When a two-dimensional structure of TaGaOCl4 [C2] (3-layer-thick film) is calculated with DFT-PBEsol, the calculated minimum direct band gap is 2.269 eV. We ran DFT-r2SCAN on SrAg2RhF8 [P2/m] and found that its N(E) within ~0.4 eV of EF is 0.408 states/eV per atom, its spin polarization near EF is -50.29 % and its largest on-site spin moment is 0.280 μ_B. We ran DFT-PBEsol on an In substitutional on Zn (site 3 of 4) in Zn6SSe5 [Pmm2] (on 1 of 24 sublattice sites) and found that its substitution energy is 1.5 eV. We ran DFT-PBEsol on HfZrRuCo [F-43m] and found that its calculated band gap Eg is 0.0 eV. We ran DFT-PBEsol on a neutral Ni-site vacancy (next to 6 Cu and 6 Ni) in Ni3AgCu4 [Pmm2] (simulation box of 32 atoms) and found that its N(E) within ~0.4 eV of EF is 1.006 states/eV per atom, its spin polarization near EF is -9.08 %, its M_tot per cell is 1.067 μ_B and its largest on-site spin moment is 0.163 μ_B. When the (010) face of Ag5Cu4 [Fmm2] (film thickness 5.9 Å) is calculated with DFT-HSE06, the N(E) within ~0.2 eV of EF is 0.298 states/eV per atom. When Ga substituting for Pt (site 5 of 7) in Pt7Ag5 [Cm] (1 in 21) is calculated with DFT-HSE06 (remark: doubtful: it includes the strain energy of another functional's geometry), the substitution energy is -1.6 eV. We ran DFT-r2SCAN on neutral Cu on the Rh site in ScRhCuSi2 [I-4m2] (25-atom supercell, referenced to the pure elements) and found that its ΔEf is 1.1 eV. We ran DFT-r2SCAN on a neutral C interstitial in HfTi2Ge2 [P4/mbm] (30-atom cell) and found that its greatest distance moved by any host atom is 0.341 Å. When neutral Ni on the Nb site in Nb6NiAu [Pm-3] (32-atom supercell, referenced to the pure elements) is calculated with GAM (remark: doubtful: it includes the strain energy of another functional's geometry), the ΔEf is 0.2 eV. We ran HISS on the (010) surface of Gd2Si2O7 [P21/c] (11.0 Å film) and found that its VBM depth below vacuum is 7.8 eV. When the (100) face of TaNb2Mo3 [Cmm2] (film thickness 9.6 Å) is calculated with r2SCAN+SOC, the N(E) within ~0.2 eV of EF is 1.016 states/eV per atom. We ran DFT-PBEsol on a Bi substitutional on S (site 1 of 5) in a sheet of TiSn4S5Se5 (on 1 of 10 sublattice sites) (remark: doubtful: it relaxed to a cell whose proportions differ from the given one's by over 8%) and found that its calculated E_gap (HOMO-LUMO) is 0.000 eV. We ran PET-OMat-S (machine-learned potential) on Sr4MnRe3Si4 [I-42m] (remark: not the ground state) and found that its VRH shear modulus G is 15.66 GPa, its polycrystalline Young's modulus (Hill) is 41.35 GPa, its largest normal-mode wavenumber at the simulation cell's Brillouin-zone center is 358.3 cm⁻¹, its mixing energy relative to SrMnSi and SrReSi in the P4/nmm structure is -12.90 meV atom⁻¹, its polycrystalline Poisson's ratio ν (Hill average) is 0.320 and its longitudinal sound velocity vl (polycrystalline) is 3.105 km/s. When Sr4Ag [Fdd2] is calculated with DFT (LDA) (remark: doubtful: it includes the strain energy of another functional's geometry), the formation energy is -0.1 eV/atom. When LaSbP2 [Cm] is calculated with DFT-r2SCAN, the closest atom–atom distance is 2.464 Å. We ran DFT-HSE06 on In4Al2AsSb5 [C2] and found that its average bond length from In to its 4 closest atoms is 2.800 Å. When CrRu8 [I4/mmm] is calculated with MACE-MPA-0 (machine-learned potential), the formation energy is 0.1 eV/atom. When a neutral Se-site vacancy in Nb2SSeTe2 [P3m1] (24-atom supercell, referenced to the pure elements) is calculated with r2SCAN+rVV10 (remark: doubtful: it includes the strain energy of another functional's geometry), the ΔEf is 2.6 eV. We ran r2SCAN+D3(BJ) on the (11-20) face of Nb4C2SiGe [P-6m2] (film thickness 4.8 Å) and found that its WF is 4.1 eV. When SrCo2PAs [I4mm] is calculated with DFT-PBEsol (remark: without LO-TO splitting), the highest-frequency Γ mode without LO–TO splitting is 388 cm⁻¹. We ran DFT-HSE06 on a (100) film of Zr2PtSi2Ge (about 8 Å thick (on the ordered crystal's own axes), with Sn for the outermost Ge) and found that its calculated band gap Eg is 0.0 eV. We ran BEEF-vdW on Ag6Cu [R-3m] and found that its calculated band gap Eg is 0.0 eV. We ran DFT-HSE06 on the (110) face of VWPd4 [P4/mmm] (film thickness 5.8 Å) and found that its calculated band gap Eg is 0.0 eV. When caesium lead iodide [Cmcm] is calculated with HSE12s, the calculated band gap Eg is 3.1 eV. When Ta2SnSe4 [Cm] is calculated with BEEF-vdW, the N(E) within ~0.4 eV of EF is 0.385 states/eV per atom. When a Mg substitutional on Sc in Sc4Os7Ge6 [Im-3m] (on 1 of 8 sublattice sites) is calculated with DFT-r2SCAN, the substitution energy is 2.1 eV. We ran DFT-r2SCAN on a two-dimensional structure of MnSnSe4 [P2/m] (3-layer-thick film) and found that its calculated band gap Eg is 0.0 eV. We ran r2SCAN+SOC on the (10-10) surface of Sc3AsS2 [P-3m1] (6.4 Å film) and found that its surface energy per unit area is 1.3 J m-2. When the (001) face of ZrTiSi [I4/mmm] (film thickness 7.3 Å) is calculated with DFT (LDA), the N(E) within ~0.2 eV of EF is 1.263 states/eV per atom. We ran DFT-HSE06 on Cd2Zn2Hg2S3Se3 [Cm] (remark: doubtful: it includes the strain energy of another functional's geometry) and found that its mixing energy relative to Cd2Hg4S3Se3 and Cd2Zn4S3Se3 in the Cm structure is 11.29 meV atom⁻¹. We ran WC on LaCuAlSi2 [I-4m2] and found that its N(E) within ~0.2 eV of EF is 0.423 states/eV per atom.